Simulation summary

* polar orthorhombic (Pca21) Hf0.5Zr0.5O2 with Ba on 3.12% of the cation sites and compensating vacancies on 1.56% of the O sites, Zr16Hf15BaO63 SQS supercell, one configuration, matched to the polar phase's (111) plane at +2% biaxial strain, own lowest-energy orientation: PBEsol (remark: not checked against measurements) theoretical VBM–CBM gap (counting any defect levels) 3.76 eV
* β-Si3N4(0001) with surface densities of 6.0 nm⁻² for NH2 and 6.0 nm⁻² for NH, band of the N-H stretch of hydrogen-bonded NH2 bonded to Hf and Si (one mode per cell) at the reacting site after the step N-H* + HfCl4 → N-HfCl3* + HCl, simulation cell of 1.5 nm²: r²SCAN+rVV10 (remark: not checked against measurements; the product may have lower forms) per-cell infrared absorption intensity for light polarized normal to the surface 30 km/mol
* 2×1-reconstructed (100) face of silicon with each row consisting of identically oriented NH2–Si–Si–H dimers, band of the rock of CH3 bonded to N (mixed with the rock of CH3 bonded to C; rock of CH2 bonded to C and N; the higher in wavenumber of 2 such; 3 modes per cell) at the reacting site after the step N-H* + Hf(NEtMe)4 → N-Hf(NEtMe)3* + HNEtMe, simulation cell of 1.2 nm²: rev-vdW-DF2 (remark: the product may have lower forms) intensity-weighted band centre (harmonic) 1185 cm⁻¹
* vanadium at the Σ5 (310)[001] symmetric tilt grain boundary in bcc molybdenum, replacing Mo at the most open boundary site, coverage of one solute atom per 0.78 nm²: r2SCAN (remark: this method missed its lab check) segregation energy relative to a substitutional site in bulk Mo (negative = favorable segregation) 0.25 eV
* initially bare Cu(111), then modified (added O: 1.5 per nm²), recoil ejection of Cu from the surface, kick along the outward normal to the Cu atom, which has 9 Cu-Cu and 1 Cu-O bonds to the surface and lies 1.09 Å below the highest atom, 0.66 nm² cell at 0 K: PBEsol on r²SCAN geometries (remark: the same calculation in r2SCAN missed its lab check on differences between elements' cohesive energies) frozen-geometry removal energy E_rem of neutral Cu 5.41 eV
* monoclinic hafnia, nearest-neighbor V(O)–Ba(Hf) pair, at the O site with 3 Hf neighbors (average distance 2.08 Å), spin moment 1 μB in the -1 charge state and 0 μB in the -2 charge state: r2SCAN (remark: such energies were too low in their lab check) Franck-Condon photoionization energy for electron release from charge -2 1.03 eV
* amorphous Ga-Zn-O with Ga:Zn = 1:1, H atom (neighbours Ga at 1.66 Å (which has 4 O), Zn at 1.84 Å (4 O); nearest O at 2.47 and 2.49 Å) at an O vacancy holding one H (charge -1; as H on metal; the missing O was bonded to 2 Ga and 1 Zn; nearest metals Zn at 1.7 Å, Ga at 1.9 Å, Zn at 2.5 Å, Zn at 3.0 Å and Ga at 3.1 Å): HSE06 on r²SCAN geometries (remark: such values missed their lab check, which had only other elements; a learned potential made the glass; metals trap two of the electrons; includes a lasting rearrangement of the glass) C_Q(²H) 0.044 MHz, asymmetry parameter η of the electric field gradient tensor 0.85
* HZO (HfZrO4) (#4), Rh(Zr) defect, alloy with an ordered atomic arrangement: r2SCAN rhodium Bader net charge at a total defect charge of +3 1.92 e, rhodium Bader net charge at a total defect charge of +2 1.95 e, rhodium Bader net charge at a total defect charge of +1 1.82 e, rhodium Bader net charge at a total defect charge of 0 1.65 e, rhodium Bader net charge at a total defect charge of -1 1.38 e, rhodium Bader net charge at a total defect charge of -2 1.06 e
* Zn2SnO4 (P4122) with Ga on 12.5% of the Zn sites (3.1×10²¹ cm⁻³), periodic array of neutral dopants, site beside 6 O, at the undoped r2SCAN lattice, site symmetry 2, no spin-orbit coupling: r2SCAN (remark: the same calculation in HSE06 missed its lab check; another form is close in energy, and other methods may prefer it) c-axis electron conductivity mass of the pristine host under equivalent rigid-band n-type doping 0.580 m_0, optical mass tensor component normal to c for undoped host bands rigidly filled to the same electron density 0.596 m_0
* restructured α-cristobalite-phase SiO2(101) with NH2 present, following replacement of 4.9 NH2 per square nanometre by F, cell area 1.63 nm²: r²SCAN+rVV10 (remark: a rebuilt layer, which a real surface needn't reach; the surface is metastable, as it has a lower form) pre-modification mean Bader charge of surface Si that becomes bonded to 1 added F 3.34 e, final-state mean Bader charge of surface silicon bonded to 1 added F 3.37 e, dbb(Si–O), mean over intact back bonds, before modification, surface Si bonded to 1 added F 1.619 Å, mean bond distance from surface Si carrying 1 added F to its back-bonded O neighbors, intact bonds, after modification 1.608 Å
* short-circuited Ru(0001)/ZrO2(001)/Ru(0001) capacitor with a polar Pca2_1 film, 8 cation planes thick, hcp Ru strained to fit the film, abrupt single-domain model, polarization counted from cubic fluorite, polarized from bottom to top, with one O moved from the film's outermost layer into the electrode at the bottom interface, one per 80 Å², neutral cell: r²SCAN+rVV10 (remark: this method missed its lab check; the electrode is strained by up to 5.5%) O transfer energy from the film into the electrode 3.80 eV
* hexagonal osmium (Os) (#194), interstitial carbon diffusion, at the top of the highest barrier on the 3D diffusion pathway, 3 Os neighboring C: r2SCAN minimum C-Os distance 1.86 Å, shortest distance from C to any Os site of the undistorted host lattice 1.57 Å, C hop length 1.65 Å